Within PET-OMat-S+D3(BJ) (machine-learned potential), MoSeTe [P63mc, no. 186] is found to have a formation energy of -0.46 eV per atom. Fe2Mn3Ni5 [P4/mmm, no. 123] was studied in MEAM (force field) (remark: without LO-TO splitting), where its maximum zone-center phonon frequency (no LO-TO splitting) equals 300 cm-1. CsCl-type caesium iodide was studied in LDA, where its εs equals 7.0. In the lab, it shows a static permittivity of 6.49 (temperature doubtful, printed as about 20 K). C2LiNa [Imm2, no. 44] (ε_biax = +3% in the (010) plane) was studied in PW91 (remark: doubtful), where its direction-averaged hole mass mh (harmonic mean) equals 2.086 m0. Cu2Ir2MoW3 [Pm, no. 6] (ε_biax = -1.5% in the (010) plane) was studied in r²SCAN, where its d_max from Cu to its first coordination shell equals 2.775 Å and its εzz (z normal to the (010) plane) equals 0.986 %. Within GGA-PBEsol, MnCo4Ni3 [P-4m2] (-1.5% biaxial strain in the (100) plane) is found to have an average DOS within approximately ±0.2 eV of the Fermi level of 0.975 states/eV per atom, a spin polarisation near the Fermi level of -22.42 %, a largest on-site spin moment of 2.946 μ_B, an elastic strain energy of 4.301 meV atom⁻¹ and an average in-plane normal stress (+ tensile, − compressive) of -4.420 GPa. Pd2PrSb2 [I4/mmm, no. 139] was studied in GGA-PBE, where its formation energy equals -0.77 eV per atom. Within revTPSS, CdN2Zr [R-3m, no. 166] is found to have a mean atomic volume of 12.9 Å³/atom. GePd4Si3 [Pm, no. 6] was studied in GGA-PBE, where its shortest Ge–X distance (X in the first shell) equals 2.533 Å and its d_max from Ge to its first coordination shell equals 2.845 Å. lanthanum orthotantalate [P-4m2, no. 115] was studied in GW (G0W0 from PBE), where its theoretical direct band gap equals 3.823 eV. Hf4S7Se [P3m1, no. 156] ((0001) biaxial strain, ε∥ = -2.25%, ε⊥ = 0) was studied in PBE+D3(BJ) (remark: doubtful), where its εs equals 34.0. Within r²SCAN, C2Mo3N2Zr [P-3m1, no. 164] ((11-20) biaxial strain, ε∥ = +3%, ε⊥ = 0) is found to have an average DOS within approximately ±0.2 eV of the Fermi level of 0.407 states/eV per atom, an elastic strain energy of 42.87 meV atom⁻¹ and an average in-plane normal stress (+ tensile, − compressive) of 19.52 GPa. GeNbSiZr [Pmm2, no. 25] was studied in GGA-PBEsol, where its formation energy equals -0.49 eV per atom. Within PBE+D3(BJ), Ga6In2Se5Te3 [P3m1, no. 156] ([1-100], [0001] shear strain component = +3.6%) is found to have a theoretical direct band gap of 0.338 eV. MoO9Re2 [P4/mmm, no. 123] was studied in GGA-PBE, where its length of lattice vector a equals 3.782 Å, its c-axis lattice parameter equals 11.37 Å, its volumetric mass density equals 6.251 g/cm³ and its mean NN distance equals 1.878 Å. Within SevenNet-l3i5 (machine-learned potential), AlAs3Sb2 [P3m1, no. 156] is found to have a formation energy of -0.06 eV per atom.